Computed values

Ga_Si near the SiO2/Al0.25Ga0.75N heterointerface on the polar faces, interface 2 between Al0.25Ga0.75N (N face, (000-1)) and amorphous SiO2, 2.0 Å into the SiO2, mixed site with 1 N and 3 O neighbours
functional: TASK
remark: one site in one model; the same calculation in HSE06 missed its lab check
transition level above valence band of Al0.25Ga0.75N (0/-1): 0.79 eV

N vacancy with added H near the interface of Si3N4 on the polar faces of Al0.25Ga0.75N, in Al0.25Ga0.75N, 1.4 Å from the metal-polar Al0.25Ga0.75N(0001)/Si3N4 interface (no. 1)
functional: TASK
remark: one site in one model; one charge is only metastable; the same calculation in HSE06 missed its lab check
transition level above valence band of Al0.25Ga0.75N (0/-1): 3.83 eV
transition level above valence band of Al0.25Ga0.75N (-1/-2): 4.11 eV

N-on-O substitution close to the Al2O3/Al0.25Ga0.75N(0001) heterointerface, a-Al2O3/Al0.25Ga0.75N(000-1) N-face, interface 2, 2.9 Å into the a-Al2O3, site bonded to 3 Al
functional: r2SCAN
remark: one site in one model; the same calculation in HSE06 missed its lab check
transition level above valence band of Al0.25Ga0.75N (0/-1): 1.35 eV